Relaxed structures from a DFT study of C on Se's site in MgZn7Se8 (F-43m)

They can include metastable forms and reference structures, such as a clean host or a free molecule. Learned potentials proposed many of the starting structures, and made any amorphous part.

A periodic cell (CMg8Se63Zn56, charge -1, atomic moments summing to 0.6 μB), relaxed in r2SCAN:
128
Lattice="-11.4043 0 11.4043 0 11.4043 11.4043 -11.4043 11.4043 0" pbc="T T T"
Zn -5.691 2.851 2.85
Zn -8.554 5.714 2.851
Zn -11.398 8.589 2.865
Zn -14.223 11.409 2.864
Se -9.955 10.014 4.24
Se -12.8 12.85 4.242
Se -4.269 4.277 4.279
Se -7.128 7.135 4.28
Zn -8.554 2.85 5.716
Mg -11.406 5.705 5.708
Zn -5.703 5.705 5.704
Zn -14.254 8.554 5.702
Zn -8.568 8.587 5.682
Mg -17.101 11.399 5.708
Zn -11.409 11.4 5.659
Zn -14.227 14.246 5.683
Se -7.127 4.278 7.137
Se -4.271 7.133 7.135
Se -12.828 9.977 7.124
Se -9.978 12.828 7.114
Se -9.938 7.16 7.162
Se -7.152 9.952 7.16
Se -15.648 12.87 7.162
Se -12.856 15.655 7.161
Zn -11.408 8.548 8.549
Zn -14.26 11.401 8.547
Zn -8.558 11.41 8.542
Zn -11.4 14.25 8.541
Zn -11.397 2.867 8.596
Zn -14.255 5.704 8.553
Zn -8.567 5.682 8.588
Zn -17.107 8.555 8.554
Zn -5.696 8.565 8.562
Zn -19.946 11.411 8.592
Zn -17.128 14.245 8.584
Zn -14.245 17.116 8.561
Se -9.944 9.944 9.944
Se -12.862 12.861 9.945
Se -9.952 4.239 10.02
Se -12.828 7.121 9.982
Se -7.15 7.16 9.954
Se -15.683 9.978 9.98
Se -4.258 9.989 9.99
Se -18.565 12.849 10.014
Se -7.127 12.829 9.977
Se -15.645 15.655 9.95
Se -9.977 15.679 9.975
Se -12.818 18.55 9.99
Zn -14.22 2.866 11.406
Mg -17.101 5.706 11.401
Zn -11.408 5.66 11.402
Zn -14.26 8.549 11.402
Zn -8.557 8.545 11.408
Zn -19.946 8.589 11.409
Zn -17.147 11.4 11.4
Mg -11.404 11.402 11.404
Zn -5.693 11.413 11.413
Zn -14.265 14.25 11.408
Zn -8.549 14.26 11.403
Mg -17.134 17.074 11.429
Zn -11.397 17.114 11.411
Zn -14.206 20.01 11.43
Zn -20.212 13.992 11.629
Mg -22.55 11.672 11.675
Se -9.979 7.117 12.83
Se -7.127 9.976 12.832
Se -15.691 12.828 12.83
Se -4.265 12.832 12.833
Se -18.629 15.582 12.828
Se -12.832 15.679 12.832
Se -9.976 18.54 12.832
Se -12.782 21.43 12.848
Se -12.798 4.238 12.855
Se -15.648 7.159 12.87
Se -12.864 9.944 12.864
Se -18.568 10.01 12.852
C -21.272 12.938 12.938
Se -9.944 12.865 12.865
Se -7.158 15.65 12.865
Se -15.637 18.575 12.852
Zn -20.212 11.629 13.995
Zn -22.602 13.984 13.985
Zn -14.227 5.683 14.245
Zn -17.129 8.583 14.244
Zn -11.401 8.545 14.252
Zn -14.264 11.41 14.252
Zn -8.55 11.405 14.26
Zn -17.158 14.254 14.253
Zn -11.406 14.26 14.26
Zn -19.962 17.054 14.251
Zn -14.262 17.111 14.259
Zn -17.105 19.951 14.258
Se -18.628 12.829 15.584
Se -21.389 15.575 15.572
Se -12.861 18.567 15.644
Se -15.644 21.346 15.642
Se -12.856 7.159 15.659
Se -15.647 9.949 15.655
Se -9.977 9.976 15.683
Se -12.832 12.831 15.685
Se -7.156 12.863 15.652
Se -9.944 15.648 15.651
Se -15.692 15.67 15.671
Se -18.544 18.517 15.67
Zn -19.963 14.254 17.05
Zn -14.247 8.563 17.116
Mg -17.136 11.43 17.073
Zn -11.398 11.413 17.118
Zn -14.264 14.261 17.113
Mg -22.78 17.07 17.071
Zn -17.114 17.101 17.099
Zn -19.955 19.952 17.111
Se -9.976 12.832 18.547
Se -18.543 15.669 18.519
Se -15.685 18.526 18.528
Se -12.821 9.988 18.553
Se -15.638 12.849 18.576
Se -12.861 15.642 18.572
Se -21.364 18.574 18.574
Se -18.571 21.35 18.57
Zn -17.104 14.259 19.948
Zn -19.955 17.111 19.949
Zn -14.206 11.434 20.01
Zn -22.783 20.011 20.01
Se -15.645 15.642 21.348
Se -12.779 12.842 21.436
Se -18.57 18.567 21.35
Se -21.371 21.434 21.438

A periodic cell (CMg8Se63Zn56, charge +1, atomic moments summing to 0.6 μB), relaxed in r2SCAN:
128
Lattice="-11.4043 0 11.4043 0 11.4043 11.4043 -11.4043 11.4043 0" pbc="T T T"
Mg -11.202 11.488 0.393
C -10.285 12.076 2.385
Zn -11.331 13.767 2.889
Se -10.344 10.636 3.759
Se -7.127 7.135 4.218
Se -4.328 4.311 4.259
Se -13.11 12.891 4.359
Zn -5.705 5.72 5.693
Zn -11.613 11.541 5.701
Mg -11.377 17.038 5.677
Zn -2.994 2.949 5.79
Zn -8.244 8.289 5.968
Se -7.14 4.286 7.123
Se -4.286 7.144 7.122
Se -9.98 7.168 7.143
Se -12.848 9.971 7.124
Se -10.022 12.851 7.077
Se -7.158 10.021 7.152
Se -15.703 12.85 7.202
Se -12.887 15.673 7.175
Zn -8.559 5.72 8.538
Zn -5.697 8.582 8.541
Zn -8.632 11.447 8.541
Zn -11.411 14.276 8.543
Zn -5.707 2.873 8.559
Zn -2.857 5.731 8.562
Zn -11.433 8.573 8.577
Zn -14.249 11.417 8.553
Zn -11.39 19.987 8.603
Se -7.165 7.167 9.93
Se -15.64 9.937 9.95
Se -9.956 9.943 9.94
Se -12.859 12.874 9.936
Se -10.003 4.289 9.963
Se -12.814 7.085 9.988
Se -4.308 10.015 9.953
Se -18.52 12.779 9.971
Se -7.168 12.84 9.954
Se -15.661 15.668 9.954
Se -9.995 15.699 9.971
Se -12.844 18.551 9.985
Zn -8.221 3.171 11.067
Zn -14.221 2.835 11.42
Mg -5.7 5.73 11.419
Zn -14.235 8.521 11.412
Zn -8.567 8.546 11.404
Zn -2.929 8.553 11.352
Zn -16.99 11.391 11.379
Mg -11.415 11.408 11.403
Zn -5.754 11.415 11.398
Zn -14.232 14.288 11.382
Zn -8.58 14.267 11.393
Zn -11.404 17.136 11.4
Mg -5.688 17.088 11.406
Zn -11.446 5.659 11.488
Se -9.989 7.113 12.835
Se -18.42 9.938 12.754
Se -7.152 9.962 12.835
Se -15.627 12.839 12.815
Se -4.341 12.852 12.814
Se -12.818 15.701 12.824
Se -10.001 18.603 12.824
Se -13.026 21.413 12.787
Se -12.722 4.107 12.909
Se -15.595 7.102 12.87
Se -12.853 9.929 12.859
Se -9.954 12.861 12.857
Se -18.562 15.643 12.893
Se -7.201 15.674 12.852
Se -15.66 18.573 12.883
Zn -19.735 11.638 13.813
Zn -11.55 20.036 14.109
Zn -17.009 8.549 14.249
Zn -14.216 11.406 14.25
Zn -11.414 14.251 14.238
Zn -5.753 14.271 14.249
Zn -14.228 17.137 14.248
Zn -8.621 17.116 14.221
Zn -14.174 5.624 14.256
Zn -8.63 5.67 14.286
Zn -11.408 8.545 14.269
Zn -5.758 8.522 14.273
Zn -8.572 11.401 14.256
Zn -2.987 11.406 14.283
Zn -17.012 14.268 14.26
Se -18.525 12.871 15.56
Se -21.408 15.505 15.57
Se -9.955 15.645 15.636
Se -12.835 18.621 15.635
Se -12.839 7.128 15.66
Se -15.601 9.941 15.651
Se -9.981 9.965 15.686
Se -12.82 12.833 15.685
Se -7.181 12.861 15.651
Se -15.636 15.701 15.691
Se -18.582 18.484 15.696
Se -15.723 21.311 15.681
Zn -14.214 8.54 17.119
Mg -17.067 11.435 17.064
Zn -11.403 11.395 17.102
Mg -5.746 11.4 17.129
Zn -19.948 14.248 17.052
Zn -14.241 14.25 17.128
Zn -8.565 14.254 17.1
Zn -17.117 17.091 17.107
Mg -11.425 17.09 17.076
Zn -19.986 19.935 17.121
Zn -14.284 19.954 17.107
Se -9.98 12.82 18.533
Se -18.539 15.651 18.513
Se -15.682 18.506 18.531
Se -12.805 9.977 18.555
Se -15.608 12.845 18.593
Se -12.842 15.636 18.587
Se -21.381 18.549 18.579
Se -18.594 21.326 18.584
Zn -17.1 14.245 19.95
Zn -19.964 17.094 19.935
Zn -17.114 19.936 19.947
Zn -14.169 11.422 20.023
Zn -8.606 11.366 19.953
Zn -11.426 14.191 19.972
Zn -14.261 17.085 19.965
Se -18.556 18.534 21.337
Se -15.632 15.615 21.359
Se -12.724 12.802 21.495
Se -21.375 21.416 21.458
Zn -19.935 19.951 22.76

A periodic cell (CMg8Se63Zn56, charge +2, atomic moments summing to 1.2 μB), relaxed in r2SCAN:
128
Lattice="-11.4043 0 11.4043 0 11.4043 11.4043 -11.4043 11.4043 0" pbc="T T T"
Se -12.109 10.695 1.883
C -10.773 12.031 2.018
Zn -8.88 11.414 2.827
Zn -11.393 13.921 2.828
Zn -5.712 2.874 2.876
Zn -8.531 5.695 2.875
Zn -2.83 5.668 2.863
Zn -5.74 8.575 2.859
Zn -2.915 0.235 3.051
Zn -11.169 8.489 3.054
Se -4.273 4.278 4.302
Se -7.125 7.13 4.302
Se -9.923 9.95 4.522
Se -12.86 12.883 4.525
Zn -8.532 2.871 5.681
Mg -11.401 5.727 5.686
Zn -5.694 5.712 5.705
Zn -2.871 8.532 5.675
Zn -14.254 8.555 5.739
Mg -17.078 11.404 5.685
Zn -8.571 14.239 5.686
Zn -2.903 2.948 5.838
Zn -8.459 8.504 5.837
Zn -11.429 11.38 5.876
Se -7.123 4.281 7.13
Se -4.272 7.131 7.143
Se -9.963 7.15 7.199
Se -12.872 9.936 7.222
Se -7.121 9.975 7.216
Se -15.66 12.847 7.201
Se -9.962 12.843 7.189
Se -12.833 15.687 7.217
Zn -5.687 2.871 8.538
Zn -8.534 5.724 8.536
Zn -5.71 14.244 8.544
Zn -8.564 17.098 8.545
Zn -2.853 5.712 8.562
Zn -11.42 8.521 8.625
Zn -5.694 8.553 8.563
Zn -14.29 11.392 8.626
Zn -8.547 11.407 8.604
Zn -11.403 14.261 8.604
Se -10.03 4.284 9.943
Se -12.852 7.084 10.029
Se -7.141 7.15 9.967
Se -9.945 9.934 9.966
Se -15.727 9.958 10.029
Se -4.271 10.039 9.977
Se -18.531 12.785 9.952
Se -7.115 12.838 10.012
Se -12.87 12.857 9.969
Se -15.655 15.661 9.965
Se -9.971 15.691 10.012
Se -12.769 18.536 9.977
Zn -8.23 3.187 11.034
Zn -3.132 8.273 11.075
Mg -11.088 0.311 11.16
Zn -14.245 2.884 11.394
Zn -14.279 8.535 11.441
Zn -8.554 8.546 11.408
Zn -19.925 8.561 11.39
Mg -11.403 11.399 11.422
Zn -14.261 14.254 11.408
Zn -8.547 14.263 11.433
Zn -11.429 5.682 11.471
Zn -17.13 11.384 11.471
Zn -5.727 11.419 11.458
Mg -17.085 17.122 11.455
Zn -11.392 17.083 11.458
Se -9.988 7.126 12.835
Se -7.144 9.979 12.847
Se -15.681 12.819 12.835
Se -4.257 12.851 12.839
Se -12.825 15.661 12.848
Se -9.956 18.551 12.84
Se -12.765 4.152 12.877
Se -15.666 7.141 12.895
Se -12.872 9.935 12.867
Se -18.655 10.038 12.872
Se -9.941 12.864 12.872
Se -18.578 15.634 12.878
Se -7.151 15.656 12.876
Se -15.608 18.6 12.905
Zn -8.613 5.691 14.262
Zn -11.419 8.555 14.261
Zn -5.733 8.582 14.271
Zn -14.253 11.39 14.259
Zn -8.566 11.421 14.276
Zn -17.12 14.194 14.263
Zn -11.386 14.241 14.276
Zn -14.224 17.074 14.272
Se -18.707 12.82 15.538
Se -21.39 15.501 15.533
Se -12.854 7.136 15.647
Se -15.666 9.948 15.642
Se -12.861 18.613 15.621
Se -15.596 21.348 15.618
Se -9.979 9.967 15.676
Se -12.84 12.827 15.677
Se -7.147 12.862 15.652
Se -15.709 15.669 15.657
Se -9.944 15.659 15.65
Se -18.543 18.503 15.656
Mg -17.174 11.422 17.042
Mg -22.786 17.032 17.043
Zn -8.563 8.531 17.086
Zn -11.405 11.403 17.074
Zn -14.279 14.246 17.086
Zn -17.122 17.092 17.102
Se -12.837 9.97 18.492
Se -9.97 12.838 18.489
Se -15.68 12.851 18.528
Se -18.548 15.66 18.517
Se -12.893 15.679 18.517
Se -21.357 18.529 18.527
Se -15.692 18.518 18.524
Se -18.534 21.32 18.517
Zn -8.536 11.382 19.845
Zn -11.431 14.273 19.846
Zn -11.396 8.568 19.885
Zn -14.239 11.412 19.889
Zn -14.269 17.106 19.96
Zn -17.109 19.945 19.96
Se -12.862 12.906 21.293
Se -15.653 15.638 21.34
Se -18.57 18.554 21.341
Se -21.303 21.347 21.29
Mg -17.103 17.104 22.805

A periodic cell (CMg4Se31Zn28, charge +1, atomic moments summing to 0.4 μB), relaxed in r2SCAN with forces of up to 0.14 eV/Å left:
64
Lattice="0 11.4043 0 -11.4043 0 0 0 0 11.4043" pbc="T T T"
Zn -8.703 2.63 0.031
Mg -11.163 0.158 0.135
C -9.474 1.233 1.181
Se -4.287 1.425 1.394
Se -7.223 4.16 1.372
Se -1.449 4.29 1.355
Se -9.968 7.142 1.386
Se -4.239 7.193 1.404
Se -7.125 9.99 1.384
Se -1.377 10.02 1.402
Zn -8.76 0.077 2.621
Zn -5.745 2.848 2.815
Zn -8.532 5.698 2.75
Zn -2.887 5.729 2.822
Zn -5.707 8.563 2.829
Zn -0.004 8.572 2.818
Zn -2.87 11.377 2.779
Zn -0.305 3.122 3.096
Se -7.242 1.42 4.12
Se -9.918 4.241 4.189
Se -4.283 4.265 4.232
Se -7.129 7.112 4.222
Se -1.448 7.158 4.196
Se -4.229 9.938 4.204
Se -9.957 9.993 4.211
Se -1.446 1.387 4.259
Mg -5.719 0.021 5.625
Zn -8.547 2.802 5.664
Zn -2.88 2.85 5.699
Mg -11.373 5.736 5.69
Zn -5.701 5.697 5.666
Zn -2.833 8.548 5.673
Zn -8.533 8.565 5.661
Zn -11.366 11.38 5.682
Se -9.971 1.418 7.103
Se -4.243 1.443 7.145
Se -1.439 4.242 7.117
Se -7.128 4.261 7.068
Se -4.258 7.119 7.086
Se -7.131 9.945 7.121
Se -1.412 9.984 7.104
Se -9.912 7.188 7.16
Zn -11.401 2.854 8.53
Zn -5.695 2.873 8.516
Zn -8.537 5.673 8.532
Zn -2.825 5.703 8.519
Zn -5.679 8.545 8.519
Zn -8.524 11.391 8.518
Zn -2.809 0.011 8.558
Zn -11.391 8.584 8.553
Se -7.095 1.415 9.93
Se -4.223 4.245 9.904
Se -1.396 7.127 9.949
Se -7.142 7.153 9.903
Se -9.913 9.983 9.95
Se -4.245 9.972 9.944
Se -1.373 1.442 9.986
Se -9.956 4.239 9.966
Zn -2.875 2.809 11.349
Zn -11.359 5.706 11.369
Mg -5.716 5.67 11.384
Zn -8.524 8.548 11.362
Zn -2.793 8.583 11.379
Zn -5.687 11.386 11.362

A periodic cell (CMg4Se31Zn28, charge +3, net moment 1 μB), relaxed in HSE06:
64
Lattice="0 11.4043 0 -11.4043 0 0 0 0 11.4043" pbc="T T T"
Zn -11.377 5.717 0.026
Mg -5.658 5.689 0.005
Zn -5.625 11.371 0.014
Mg -11.221 0.128 0.283
Se -1.548 9.941 1.299
Se -4.228 1.418 1.406
Se -1.341 4.218 1.41
Se -9.926 7.158 1.419
Se -7.084 9.96 1.403
Se -7.131 4.232 1.503
Se -4.206 7.096 1.494
C -10.219 1.009 2.107
Zn -8.303 0.403 2.332
Zn -11.073 2.826 2.484
Zn -0.357 8.271 2.479
Zn -5.622 2.808 2.847
Zn -2.966 11.25 2.786
Zn -2.767 5.645 2.868
Zn -8.59 5.683 2.867
Zn -5.672 8.513 2.851
Se -10.855 0.043 3.529
Se -1.417 1.254 4.228
Se -7.129 1.438 4.184
Se -9.955 4.172 4.181
Se -4.213 4.234 4.267
Se -7.097 7.064 4.252
Se -1.429 7.151 4.278
Se -4.267 9.882 4.269
Zn -8.503 2.859 5.62
Zn -5.66 5.644 5.703
Mg -11.356 5.652 5.662
Zn -2.887 8.509 5.712
Mg -5.691 11.394 5.666
Zn -3.036 3.051 5.995
Zn -8.211 8.188 6.036
Zn -0.353 0.326 6.283
Se -7.105 4.23 7.11
Se -4.267 7.082 7.134
Se -4.201 1.359 7.207
Se -9.906 1.489 7.17
Se -1.375 4.245 7.206
Se -9.983 7.132 7.202
Se -1.455 9.878 7.22
Se -7.152 9.977 7.169
Zn -5.667 2.817 8.541
Zn -8.52 5.673 8.538
Zn -5.694 8.522 8.541
Zn -11.375 2.83 8.637
Zn -2.839 5.68 8.578
Zn -8.596 11.358 8.591
Zn -11.368 8.561 8.682
Zn -2.795 11.357 8.696
Se -4.226 4.204 9.945
Se -7.139 7.127 9.938
Se -7.087 1.358 9.968
Se -1.335 1.399 10.045
Se -9.959 4.294 9.999
Se -1.407 7.083 9.99
Se -4.301 9.935 9.963
Se -9.965 10.012 10.053
Zn -8.19 3.139 11.09
Zn -2.927 8.464 11.328
Zn -8.506 8.567 11.346
Zn -2.799 2.831 11.37

A periodic cell (CMg4Se31Zn28, charge +2, net moment 2 μB), relaxed in HSE06 with forces of up to 0.12 eV/Å left:
64
Lattice="0 11.4043 0 -11.4043 0 0 0 0 11.4043" pbc="T T T"
Zn -0.002 5.683 0.051
Mg -11.293 0.075 0.326
Se -4.249 1.454 1.387
Se -9.962 7.162 1.408
Se -7.058 9.987 1.372
Se -1.62 9.967 1.355
Se -1.278 4.138 1.475
Se -7.159 4.256 1.466
Se -4.198 7.115 1.48
C -10.345 0.629 2.386
Zn -8.257 0.252 2.609
Zn -0.218 8.475 2.597
Zn -5.602 2.892 2.817
Zn -2.734 5.649 2.837
Zn -8.639 5.671 2.84
Zn -5.659 8.536 2.847
Zn -11.32 2.503 2.873
Zn -2.95 11.376 2.853
Se -10.4 10.666 3.628
Se -7.065 1.527 4.23
Se -9.96 4.114 4.166
Se -7.145 7.097 4.221
Se -1.394 7.175 4.247
Se -1.616 1.459 4.305
Se -4.255 4.335 4.255
Se -4.26 9.909 4.275
Mg -11.373 5.623 5.646
Mg -5.657 0.014 5.708
Zn -8.515 2.88 5.692
Zn -5.682 5.708 5.69
Zn -2.835 8.534 5.712
Zn -0.216 0.217 5.833
Zn -2.931 2.932 5.755
Zn -8.235 8.22 6.017
Se -9.955 1.444 7.098
Se -7.105 4.288 7.126
Se -4.267 7.127 7.122
Se -1.388 9.959 7.139
Se -4.199 1.436 7.205
Se -1.439 4.248 7.168
Se -10.007 7.151 7.178
Se -7.169 9.998 7.166
Zn -0.007 2.821 8.545
Zn -5.651 2.857 8.537
Zn -8.547 5.713 8.539
Zn -5.685 8.563 8.535
Zn -2.754 0.013 8.614
Zn -2.843 5.698 8.555
Zn -8.637 11.389 8.569
Zn 0.001 8.597 8.658
Se -7.106 1.387 9.933
Se -9.997 4.3 9.948
Se -7.145 7.165 9.931
Se -4.268 9.989 9.921
Se -4.218 4.236 9.962
Se -1.411 7.097 9.996
Se -1.314 1.417 10.052
Se -9.978 10.03 10.067
Zn -8.207 3.18 11.036
Zn -2.929 8.5 11.321
Zn -5.62 0.011 11.375
Zn -2.777 2.861 11.389
Mg -5.665 5.721 11.403
Zn -8.528 8.566 11.368

A periodic cell (CMg4Se31Zn28, charge +1, net moment 1 μB), relaxed in HSE06 with forces of up to 0.11 eV/Å left:
64
Lattice="0 11.4043 0 -11.4043 0 0 0 0 11.4043" pbc="T T T"
Mg -5.664 5.72 0.002
Zn -0.015 5.682 0.084
Mg -11.187 0.104 0.389
Se -7.027 9.933 1.346
Se -4.254 1.459 1.382
Se -9.975 7.184 1.424
Se -1.579 10.01 1.36
Se -1.278 4.128 1.5
Se -7.159 4.271 1.473
Se -4.191 7.112 1.478
Zn -8.336 0.248 2.385
C -10.297 0.685 2.367
Zn -0.124 8.624 2.695
Zn -5.621 2.876 2.84
Zn -2.715 5.655 2.839
Zn -11.319 2.371 2.889
Zn -8.678 5.661 2.851
Zn -5.648 8.529 2.861
Zn -2.931 11.395 2.866
Se -10.334 10.664 3.723
Se -7.116 1.469 4.148
Se -10.004 4.108 4.171
Se -7.155 7.096 4.222
Se -1.376 7.201 4.237
Se -4.266 4.349 4.261
Se -4.256 9.913 4.285
Se -1.675 1.482 4.351
Zn -8.533 2.833 5.64
Mg -11.382 5.633 5.636
Mg -5.679 0.042 5.664
Zn -0.184 0.126 5.691
Zn -5.701 5.704 5.699
Zn -2.817 8.537 5.721
Zn -2.957 2.946 5.796
Zn -8.252 8.251 6.003
Se -9.986 1.431 7.074
Se -7.127 4.254 7.11
Se -4.268 7.127 7.124
Se -1.389 9.972 7.143
Se -4.237 1.431 7.222
Se -1.436 4.266 7.18
Se -10.011 7.147 7.173
Se -7.158 10.018 7.157
Zn -0.014 2.798 8.539
Zn -8.549 5.694 8.526
Zn -5.684 8.573 8.533
Zn -8.667 11.397 8.549
Zn -2.734 0.031 8.614
Zn -5.677 2.857 8.557
Zn -2.845 5.705 8.575
Zn -0.002 8.606 8.651
Se -7.127 1.377 9.95
Se -7.132 7.141 9.914
Se -4.25 9.992 9.914
Se -4.222 4.231 9.973
Se -10.009 4.3 9.952
Se -1.408 7.108 10.007
Se -1.286 1.4 10.082
Se -9.981 10.027 10.066
Zn -8.224 3.176 11.06
Zn -2.755 2.858 11.4
Zn -8.527 8.544 11.355
Zn -2.898 8.535 11.356
Zn -5.613 11.402 11.375

A periodic cell (CMg4Se31Zn28), relaxed in HSE06 with forces of up to 0.14 eV/Å left:
64
Lattice="0 11.4043 0 -11.4043 0 0 0 0 11.4043" pbc="T T T"
Zn -5.727 0.007 0.004
Zn -2.844 2.86 0.013
Zn -11.397 5.678 0.004
Zn -8.545 8.56 0.012
Zn -2.814 8.591 0.014
Zn -8.727 2.677 0.242
Mg -11.212 0.193 0.264
Se -4.275 1.426 1.428
Se -7.178 4.226 1.442
Se -1.396 4.245 1.442
Se -9.979 7.129 1.428
Se -7.16 10.008 1.442
Se -4.231 7.174 1.454
Se -1.391 10.014 1.466
C -9.773 1.631 1.604
Zn -8.774 0.165 2.586
Zn -11.24 2.63 2.586
Zn -5.71 2.852 2.845
Zn -8.553 5.695 2.845
Zn -2.839 0.014 2.873
Zn -2.837 5.689 2.852
Zn -11.391 8.566 2.873
Zn -5.716 8.567 2.852
Se -7.24 1.441 4.157
Se -1.379 1.458 4.229
Se -9.964 4.165 4.157
Se -9.947 10.025 4.229
Se -4.278 4.268 4.278
Se -7.137 7.127 4.278
Se -1.451 7.162 4.253
Se -4.243 9.953 4.253
Zn -11.396 0.008 5.668
Mg -5.734 0.015 5.672
Zn -8.57 2.835 5.683
Zn -2.823 2.838 5.692
Mg -11.389 5.671 5.672
Zn -5.706 5.699 5.706
Zn -8.567 8.582 5.692
Zn -2.841 8.564 5.72
Se -9.978 1.426 7.131
Se -7.142 4.262 7.115
Se -4.272 7.132 7.133
Se -1.402 10.002 7.14
Se -4.236 1.451 7.168
Se -1.438 4.239 7.167
Se -9.953 7.169 7.169
Se -7.166 9.967 7.167
Zn -8.544 0.025 8.585
Zn -2.806 0.012 8.601
Zn -5.725 2.837 8.574
Zn -11.38 2.861 8.585
Zn -8.567 5.68 8.574
Zn -2.835 5.709 8.557
Zn -11.393 8.599 8.601
Zn -5.695 8.569 8.557
Se -4.236 4.242 9.94
Se -7.162 7.169 9.94
Se -7.168 1.462 10.032
Se -1.364 1.452 10.045
Se -9.942 4.237 10.032
Se -1.408 7.142 9.992
Se -9.953 10.041 10.045
Se -4.263 9.996 9.992
Mg -5.702 5.702 11.395

A periodic cell (CMg4Se31Zn28), relaxed in HSE06 with forces of up to 0.11 eV/Å left:
64
Lattice="0 11.4043 0 -11.4043 0 0 0 0 11.4043" pbc="T T T"
Zn -5.73 0.016 0.003
Zn -2.837 2.85 0.01
Zn -11.388 5.675 0.003
Mg -5.702 5.703 0.001
Zn -8.555 8.567 0.01
Zn -2.816 8.589 0.015
Mg -11.232 0.172 0.194
Zn -8.729 2.676 0.202
Se -4.274 1.429 1.429
Se -7.186 4.219 1.429
Se -1.355 4.206 1.448
Se -9.976 7.131 1.429
Se -7.199 10.05 1.448
C -9.8 1.605 1.528
Se -4.229 7.176 1.461
Se -1.391 10.014 1.455
Zn -8.804 0.196 2.681
Zn -11.209 2.6 2.68
Zn -5.717 2.864 2.841
Zn -8.54 5.688 2.841
Zn -2.842 0.009 2.865
Zn -2.822 5.674 2.853
Zn -11.396 8.562 2.865
Zn -5.73 8.583 2.853
Se -1.381 1.436 4.245
Se -7.231 1.458 4.169
Se -9.947 4.174 4.169
Se -1.445 7.157 4.249
Se -9.968 10.023 4.245
Se -4.248 9.959 4.249
Se -4.271 4.269 4.275
Se -7.136 7.133 4.275
Zn -11.403 0.002 5.697
Mg -5.732 0.026 5.673
Zn -2.824 2.846 5.697
Zn -8.554 2.85 5.693
Mg -11.379 5.672 5.673
Zn -5.699 5.705 5.705
Zn -8.558 8.58 5.697
Zn -2.848 8.557 5.713
Se -9.973 1.431 7.131
Se -7.126 4.278 7.123
Se -4.271 7.134 7.136
Se -1.418 9.987 7.14
Se -4.236 1.457 7.165
Se -1.434 4.244 7.164
Se -9.948 7.169 7.165
Se -7.16 9.97 7.164
Zn -8.543 0.024 8.58
Zn -2.821 0.008 8.591
Zn -5.716 2.849 8.575
Zn -11.38 2.861 8.58
Zn -8.556 5.689 8.575
Zn -2.835 5.707 8.558
Zn -11.397 8.584 8.591
Zn -5.698 8.57 8.558
Se -1.382 1.445 10.016
Se -7.161 1.464 10.019
Se -9.94 4.243 10.019
Se -4.228 4.246 9.953
Se -1.409 7.133 9.999
Se -7.158 7.177 9.953
Se -9.96 10.023 10.016
Se -4.272 9.996 9.999

A periodic cell (CMg4Se31Zn28, charge -2), relaxed in HSE06:
64
Lattice="0 11.4043 0 -11.4043 0 0 0 0 11.4043" pbc="T T T"
Zn -5.74 0.002 0
Zn -2.813 2.857 0.011
Mg -5.724 5.682 0.015
Zn -0.002 5.666 0.002
Zn -8.55 8.593 0.011
Zn -2.829 8.578 0.016
Mg -11.17 0.236 0.213
Zn -8.858 2.558 0.342
C -9.99 1.415 1.422
Se -4.272 1.433 1.427
Se -7.191 4.216 1.424
Se -9.974 7.135 1.428
Se -1.406 10 1.4
Se -1.382 4.24 1.452
Se -4.247 7.16 1.45
Se -7.166 10.024 1.451
Zn -8.854 0.326 2.554
Zn -11.085 2.54 2.561
Zn -2.803 0.013 2.845
Zn -2.82 5.678 2.823
Zn -11.393 8.603 2.847
Zn -5.728 8.586 2.824
Zn -5.747 2.857 2.855
Zn -8.549 5.659 2.857
Se -7.192 1.428 4.209
Se -1.379 1.465 4.23
Se -9.978 4.212 4.209
Se -1.445 7.164 4.237
Se -9.94 10.029 4.227
Se -4.241 9.962 4.236
Se -4.267 4.279 4.269
Se -7.127 7.14 4.27
Zn -11.397 0.007 5.655
Mg -5.718 0.026 5.67
Zn -2.818 2.831 5.674
Zn -8.548 2.858 5.658
Mg -11.379 5.687 5.671
Zn -5.708 5.698 5.698
Zn -8.577 8.59 5.674
Zn -2.842 8.564 5.691
Se -9.973 1.433 7.124
Se -7.13 4.277 7.134
Se -4.271 7.136 7.12
Se -1.414 9.991 7.121
Se -4.244 1.46 7.151
Se -1.444 4.254 7.151
Se -9.945 7.163 7.152
Se -7.152 9.963 7.152
Zn -8.548 0.013 8.59
Zn -2.829 0.017 8.569
Zn -5.731 2.82 8.584
Zn -11.395 2.857 8.589
Zn -8.586 5.675 8.586
Zn -2.846 5.7 8.555
Zn -11.389 8.577 8.571
Zn -5.707 8.562 8.556
Se -4.246 4.246 9.949
Se -7.16 7.16 9.948
Se -1.418 1.423 9.982
Se -7.168 1.455 10.021
Se -9.952 4.237 10.023
Se -1.42 7.137 9.978
Se -9.982 9.989 9.983
Se -4.27 9.988 9.977
